With RPBE on rescaled r2SCAN geometries, we obtain for chlorine diffusing interstitially in AlTa₂C (P6₃/mmc) (remark: not checked against measurements) a migration energy Em within the (001) plane excluding ZPE of 2.18 eV and a ZPE-corrected (001) in-plane migration barrier (ZPE from r2SCAN) of 2.16 eV.
Calculations on boron diffusing interstitially in niobium trialuminide (I4/mmm) with r2SCAN+rVV10 on rescaled r2SCAN geometries (remark: not checked against measurements) yield a migration energy Em within the (001) plane excluding ZPE of 2.33 eV and a ZPE-corrected (001) in-plane migration barrier (ZPE from r2SCAN) of 2.27 eV.